With r2SCAN, we obtain for Cr2Mn3Ga (P-3m1, No. 164) a formation energy of -0.09 eV per atom.

With r2SCAN, we obtain for YScAl (Cmcm, No. 63) a formation energy of -0.33 eV per atom.

Calculations on RbCdScTe3(130) surface (Cmcm, No. 63) with r²SCAN+rVV10 yield a surface energy of 0.38 J/m².

Calculations on ordered Hf0.5Ti0.5Ge2 (Amm2, No. 38) with r2SCAN yield a bulk modulus of 118 GPa.